Calculated properties

## amorphous SiO2 with 4.1 OH groups/nm², Cl atom (in ClH2OSi; bonded to Si; accepting an H bond from O) of the adsorbed product of the step O-SiHCl2* + H2O → O-SiHCl(OH)* + HCl (earlier: SiHCl3 binds at O-H and loses Cl as HCl), coverage 0.69 per nm²
HSE06 ΔSCF on r2SCAN+rVV10 geometries results
remark: not checked against measurements; one small patch, and a learned potential made the glass; the surface is metastable, as it has a lower form; the product may have lower forms
core-level Cl 2p3/2 binding-energy shift (relative to Cl bonded to Si in gaseous SiHCl3): -0.62 eV

## bare alpha-Al2O3 (0001), Cl atom (bonded to B) of intact adsorbed BCl3, coverage 0.73 per nm²
r2SCAN ΔSCF on r2SCAN+rVV10 geometries results
remark: not checked against measurements; at best metastable, as a reacted form is lower; a bond of the surface opens
core-level Cl 2p3/2 binding-energy shift (relative to Cl bonded to B in gaseous BCl3): -1.83 eV
initial-state part of the Cl 2p3/2 shift (relative to Cl bonded to B in gaseous BCl3): -0.49 eV
final-state (screening) part of the Cl 2p3/2 shift (relative to Cl bonded to B in gaseous BCl3): -1.34 eV

## clean (0001) surface of ruthenium, Cl atom (in Cl4W; bonded to W, and to Ru of the surface; one of 3 alike) of the adsorbed product of the step WCl5 → WCl4* + Cl*, coverage 0.99 per nm²
r2SCAN ΔSCF on r2SCAN+rVV10 geometries results
remark: not checked against measurements; the product may have lower forms
core-level Cl 2p3/2 binding-energy shift (relative to Cl bonded to H in gaseous HCl, after adding the adsorbate-free surface's work function): -3.48 eV
initial-state part of the Cl 2p3/2 shift (relative to Cl bonded to H in gaseous HCl, after adding the adsorbate-free surface's work function): 0.85 eV
final-state (screening) part of the Cl 2p3/2 shift (relative to Cl bonded to H in gaseous HCl, after adding the adsorbate-free surface's work function): -4.33 eV